DFT results

With PBEsol+D3(BJ), we obtain for B1 ZnO (-1.5% uniaxial strain along [111], other dimensions held) a computed band gap of 1.03 eV. In the lab, unstrained ZnO (P63mc) shows a band gap of 3.37 eV (300 K).
With DFT-r2SCAN, we obtain for CaHf2Pt3 (space group P4/mmm) a volume of 19.6 Å³ per atom.
With PBEsol+DMFT, we obtain for CsFe₂Sb₂ (space group I4/mmm) a largest lasting moment of a d shell in the paramagnet of 1.821 μB and a largest instantaneous moment of a d shell of 2.335 μB.
Calculations on gamma''-NbNi₃ (-1% uniaxial strain along [001]) with DFT-r2SCAN yield a mean transverse strain of 0.350 %.
With DFT-r2SCAN, we obtain for HgPb₃Se₂Te₂ (space group Cmmm) (+2.4% biaxial strain in the (010) plane, other dimensions held) a mean in-plane stress, positive in tension of 2.868 GPa.
Calculations on Ru5Ni (space group Cmmm) with DFT-HSE06 yield a computed band gap of 0.00 eV.
Calculations on Tm3PbC (space group Pm-3m) with DFT-PBEsol yield a net magnetic moment of 0.95 μB per atom.
Calculations on ZrCu3S4 (space group P-43m) with PET-OMat-S (machine-learned potential) yield a volume of 21.8 Å³ per atom.